[BSE on r2SCAN] rhombohedral Al4C3 [R-3m], element: C, site: C1: Bethe-Salpeter exciton binding energy E_b of the first C 1s absorption peak = -2.8 eV, C K-edge linear dichroism = 2.56 Mb